[DFT-PBEsol] AlMo₂NaO₈ in P3̄m1, trigonal (remark: doubtful: two programs disagree under PBEsol): Δn (ne − no) = -0.065
[DFT-PBEsol] BeMg₂S₄Zn in R3m, rhombohedral: Δn (ne − no) = -0.022